Q: What does DFT-r2SCAN give for SrPd3Te (space group I4mm)?
A: The interband ε_2 at 3 eV is 9.8 and the interband ε_2 at 5 eV is 4.6.

Q: What does DFT-r2SCAN give for CaCe₂PN₅ (space group I4/mcm, No. 140)?
A: The electric field gradient (EFG) V_zz at calcium nuclei is -2.20 ×10²¹ V/m², the η_Q(Ca) is 0.00, the abs(C_Q) for Ca is 2.17 MHz, the highest pure quadrupole resonance frequency of calcium is 0.465 MHz, the electric field gradient (EFG) V_zz at phosphorus nuclei is -1.41 ×10²¹ V/m² and the η_Q(P) is 0.00.

Task: estimate the DFT-r2SCAN result for Nb2Ni12P7 (space group P-6).
Answer: volume-normalized absorption cross section of a small nanosphere in water (400–700 nm) 14 μm²/μm³ and volume-normalized absorption cross section of a small nanosphere in water (700–1350 nm) 4.7 μm²/μm³

Q: What does r2SCAN+rVV10 give for CsTl₂BS₃ (space group P2₁/m, No. 11)?
A: The per-atom electron population of the occupied Cs(5p) states is 5.9, the band center ε_5p − E_VBM of occupied Cs states is -8.00 eV, the per-atom electron population of the occupied Tl(6s) states is 1.8, the band center ε_6s − E_VBM of occupied Tl states is -4.31 eV, the per-atom electron population of the occupied Tl(6p) states is 1.0 and the per-atom electron population of the occupied B(2p) states is 2.3.

Q: What does r2SCAN+U+rVV10 give for KV₂Br₆ (space group C2/m, No. 12)?
A: The formation enthalpy is -1.29 eV per atom.

Q: What does DFT-r2SCAN give for La₂GaGe₃ (space group Pmm2, No. 25)?
A: The CIE L* is 79, the a* coordinate in CIELAB color space is 1, the yellowness (b*) is 9 and the C* (CIELAB color) is 9.

Q: What does DFT-r2SCAN give for YCoSi (space group P4/nmm, No. 129)?
A: The per-atom electron population of the occupied Y(4d) states is 2.2, the yttrium 4d band centre (filled states only, Fermi level at zero) is -2.34 eV, the per-atom electron population of the occupied Co(3d) states is 7.9, the cobalt 3d band centre (filled states only, Fermi level at zero) is -2.17 eV, the per-atom electron population of the occupied Si(3p) states is 3.1 and the silicon 3p band centre (filled states only, Fermi level at zero) is -3.24 eV.

Q: What does DFT-r2SCAN give for Ti₄SbAs₂P (space group P3̄m1, No. 164)?
A: The worst-axis resistivity scaling figure of merit ρ_0 × λ is 71.2 ×10⁻¹⁶ Ω m².